Crystal, Space group, System, experiment, Theory, Remark, Result
Ga2O2NCl5, P-1, (111) surface, -, r²SCAN+rVV10, -, γ_surf 0.1 J m-2
MgS, P6_3mc, -, "MgS (Fm-3m): cohesive energy = 4 eV per atom (from formation heats); MgS (cubic, Fm-3m): density = 2.68 g/cm³ (theoretical density)", r2SCAN meta-GGA, -, D_calc 2.06 g cm⁻³; decomposition energy (negative if stable) 27 meV/atom; cohesive energy per atom 3.98 eV atom⁻¹
Ta3Nb3Sn2, Pmm2, -, -, r2SCAN meta-GGA, -, cell volume per atom 19 A^3/atom
Ti7O8N3, C2/m, -, -, DFT (PBEsol), -, D_calc 4.41 g cm⁻³; decomposition energy (negative if stable) 58 meV/atom; DOS at the Fermi level 0.22 per eV per atom
Hf3Tb4O12, P-1, temperature: 300, -, HSE06 hybrid DFT, -, "lattice thermal conductivity along the c axis at 300 K (BTE, HSE06) 2.45 W m-1 K-1"
Ti3LiC2O2, R-3m, -, -, r2SCAN meta-GGA, -, G-modulus 129 GPa; E-modulus 314 GPa
Sr2Te7O16, C2, (100) surface, -, r2SCAN meta-GGA, -, γ_surf 0.4 J m-2
NiSeS, P3m1, -, -, HSE06 hybrid DFT, -, computed band gap E_g 0.0 eV
Mg2Ga2C5N10, P-1, -, -, r²SCANh, without LO-TO splitting, highest-frequency Γ mode without LO–TO splitting 2342 cm⁻¹
Ir2ScO6, P-31m, -, -, r2SCAN meta-GGA, -, variation of reflectance R with polarisation at 633 nm 0 points; mean interband contribution to Im ε between 800 and 2500 nm 9.8; spectrally averaged (700–1350 nm) volume-normalised absorption of a small nanosphere in water 18.7 μm² per μm³; spectrally averaged (400–700 nm) volume-normalised absorption of a small nanosphere in water 4.4 μm² per μm³
IrW2B6 (021) surface, Cmcm, -, -, r2SCAN meta-GGA, -, E_vac − E_F 5.3 eV
Th4TiGe4MoN14 (100) surface, P-4, -, -, r2SCAN meta-GGA, -, γ_surf 1.9 J m-2